At the r2SCAN level, Sr2CaNi7B2 [R-3m] shows a plasma frequency of 2.01 eV, a rms Fermi velocity of 3.34 ×10⁵ m/s, a resistivity times mean free path of 43.2 ×10⁻¹⁶ Ω m², a lowest plasma frequency of 1.62 eV, a highest plasma frequency of 2.63 eV and a resistivity times mean free path along best axis of 27.3 ×10⁻¹⁶ Ω m².
According to r2SCAN, ZnPt2Sr2 [Immm] has a bulk modulus of 72 GPa.